DFT results

We ran HSE06 on tetragonal In2SiTe in I-42d and found that its computed minimum direct band gap is 1.10 eV, its computed Eg (with SOC) is 0.94 eV and its computed min. direct gap (incl. SOC) is 0.94 eV.
We ran HSE06 on trigonal SrIrIO6 in P312 and found that its computed energy gap is 2.3 eV.
We ran HSE06 on orthorhombic RbAgIBr6 in Imm2 and found that its computed energy gap is 1.1 eV.
When HfCoZn2 in Pmmn is calculated with r2SCAN, the Bader volume averaged over Hf sites is 13.9 Å³, the Bader volume averaged over Co sites is 15.3 Å³ and the Bader volume averaged over Zn sites is 14.5 Å³.
We ran HSE06 on monoclinic Na3ZrV2Se6 in C2/m and found that its computed energy gap is 1.2 eV.
We ran r²SCAN+rVV10 shifted to the HSE06 gap on triclinic C16H15ClN4O2 in P-1 and found that its refractive index n (λ → ∞) is 1.93, its optical permittivity ε_opt is 3.73, its optical constant n at 589 nm is 2.15, its optical birefringence (λ → ∞) is 0.804, its refractive-index anisotropy at 589 nm is 1.238 and its direct optical absorption onset E_onset at 1 μm⁻¹ is 2.75 eV.
We ran r²SCAN shifted to the HSE06 gap on YAlO3 in Cmcm and found that its direct optical absorption onset E_onset at 1 μm⁻¹ is 6.27 eV, its computed absorption threshold measured from the band-gap energy is 0.53 eV, its direct optical absorption onset E_onset at 10 μm⁻¹ is 7.20 eV, its 589 nm absorption coefficient due to k-conserving transitions is 0.00 per μm and its ideal solar cell efficiency for a 0.5 μm thick absorber with direct absorption only is 0.0 %.
When LaRuAl4 in Pmma is calculated with r2SCAN, the density of electronic states at εF is 0.40 per eV per atom.
We ran r2SCAN on Ba2Pd6SnB in R-3m and found that its Vzz(Ba) is -0.44 ×10²¹ V/m², its quadrupole asymmetry parameter for barium is 0.00, its abs(CQ) for Ba is 2.53 MHz, its position of the highest-frequency peak in the barium NQR spectrum is 1.27 MHz, its Vzz(Pd) is -5.81 ×10²¹ V/m² and its quadrupole asymmetry parameter for palladium is 0.47.
We ran r²SCAN+U on MnV(P2O7)2 in P1 and found that its formation energy from the elements is -2.3 eV per atom.
We ran r²SCAN+rVV10 on hexagonal LiLaBi in P63/mmc and found that its atomic volume is 27 Å³/atom.
We ran r²SCAN+rVV10 on monoclinic Nb2PdTe6 in C2/m (remark: metallic, and in good metals electrons carry most of the heat) and found that its bulk modulus divided by modulus of rigidity is 1.94, its longitudinal wave speed cL is 2.78 km s⁻¹, its shear wave velocity is 1.54 km s⁻¹, its vm is 1.71 km s⁻¹, its Debye characteristic temperature is 169 K and its κL,min is 0.36 W m-1 K-1.
We ran r²SCAN+rVV10 shifted to the HSE06 gap on La6IrCl11 in C2/m and found that its refractive index n (λ → ∞) is 2.41, its optical permittivity ε_opt is 5.80, its optical constant n at 589 nm is 2.09, its optical birefringence (λ → ∞) is 0.272, its refractive-index anisotropy at 589 nm is 0.869 and its direct optical absorption onset E_onset at 1 μm⁻¹ is 1.49 eV.
We ran r²SCAN shifted to the HSE06 gap with spin–orbit coupling on rhombohedral Cs2U3HfO12 in R-3m and found that its ordinary-ray index of refraction at a wavelength of 589 nm is 2.02 and its index of refraction along c at a wavelength of 589 nm is 2.01.
We ran r²SCAN+rVV10 on monoclinic Pt2SnSe6 in C2/m and found that its bandgap pressure coefficient αP is -207 meV/GPa, its computed band gap volume deformation potential is 6.58 eV, its computed direct band gap deformation potential ∂Eg,dir/∂ln V is 3.10 eV and its bulk modulus under hydrostatic loading is 31.8 GPa.
When orthorhombic K2CmF6 in Immm is calculated with r2SCAN, the atomic volume is 17 Å³/atom.